Calculated properties

compound & space group & functional & average volume per atom [Å³ per atom] \\
\hline
HfIr$_{2}$ & #194 & r2SCAN & 16.5 \\